Computed values

1. MnIrCoPb (F4̄3m), at 12 GPa: LAK mean atomic volume 15.1 A^3/atom
2. Sn₂GePb₅ (Cmm2), +3% biaxial strain in the (001) plane: AM05 mean atomic volume 38.3 A^3/atom
3. AuSn₂Bi (C2/m): PBEsol mean atomic volume 26.2 A^3/atom
4. WCuAl (Fmmm): HSEsol mean atomic volume 14.0 A^3/atom